Si0.5Ge0.5(100)-(2×1), with one Cl on each dimer atom, N atom (in FN; bonded to F, and to Si and Ge of the surface) of reacted NF3 (split into FN (on Ge and Si), F (on Si) and F (on Ge)), coverage 0.82 per nm² by HSE06 ΔSCF on r2SCAN+rVV10 geometries (remark: not checked against measurements; one random arrangement of the alloy; other products may be lower; less sure, as electrons probably drifted into a level that the hole pulls down) => shift in N 1s core ionisation energy relative to nitrogen attached to 3 F in NF3 gas -9.52 eV
Ru-substituting W at the [001] symmetric tilt Σ5 (210) grain boundary in CsCl-type RuAl, one solute atom per 1.19 nm² by PBEsol (remark: not checked against measurements) => energy change on moving the solute from a substitutional site in bulk RuAl to the most stable segregation site -1.87 eV
SiH2I2* → SiHI2* + H* on CoSi2(111), Si-terminated, 3.6 CO nm⁻² precoverage, 1.12 nm² cell by RPBE//rev-vdW-DF2 (remark: the clean surface's value is doubtful) => ΔEa,app (covered − clean), with gas-phase reference states 0.56 eV
hydroxylated α-cristobalite SiO2(101) (single silanols, 4.9 OH/nm²), band of the bend of OH bonded to Hf and Si (one mode per cell) at the reacting site before the step O-HfCl3* + MeOH → O-HfCl2(OMe)* + HCl (earlier: HfCl4 binds at O-H and loses Cl as HCl), 1.6 nm² cell by rev-vdW-DF2 (remark: such values missed their lab check in r2SCAN+rVV10) => band position (harmonic approximation) 1118 cm⁻¹
HfO2 (Pca21), Al on Hf's site next to Y on Hf's site, in its lowest form at each charge by DD-r2SCAN (remark: its two charges lie on unlike sites or axes; not checked against measurements) => (0/2−) level relative to the valence band maximum 1.77 eV, d(ET − EV)/dp, 0/-2 level -5 meV/GPa, pressure coefficient of EC − ε(0/-2) 16 meV/GPa
CuCl(110) facet, ligand transfer Cl* + SiI(CH3)3 → I* + SiCl(CH3)3, which hands I to a top Cu atom (originally bonded to 3 Cl), 1.60 nm² cell by transition-state theory on RPBE//r2SCAN+rVV10 (remark: r2SCAN+rVV10 missed its lab check on barriers; the whole slab distorted, so it may not be the real surface) => base-10 logarithm of the forward rate per unoccupied site in s⁻¹, from the gas at 1 Torr, 150 °C -18.1, base-10 logarithm of the forward rate per unoccupied site in s⁻¹, from the gas at 1 Torr, 250 °C -14.6, base-10 logarithm of the forward rate per unoccupied site in s⁻¹, from the gas at 1 Torr, 350 °C -12.2
bare anatase TiO2(101), surface Ti atom (bonded to 5 O, and to F of the adsorbate; 0.8 Å below the adsorbate-free surface's top heavy atom) beside intact adsorbed HF, coverage 0.86 per nm² by r2SCAN on r2SCAN+rVV10 geometries => atoms-in-molecules (AIM) charge on Ti in the ground state 2.29 e, Bader charge on Ti in the core-hole state, including the charge of the hole 2.10 e
MgO (Fm-3m), Al on Mg's site next to B on Mg's site, charge +2, atom: Al with 6 O at 1.92 to 2.05 Å, part of the defect by HSE06 ΔSCF on r2SCAN geometries (remark: such values missed their lab check, which had only other elements) => Al 2p XPS chemical shift vs. Al on the Mg site (q = +1) 0.06 eV